{"formula": "ordered Si₀.₅Sn₀.₅", "sg": "No. 187", "xc": "GW (G₀W₀@PBE)", "calculated E_g (direct) [eV]": 0.668}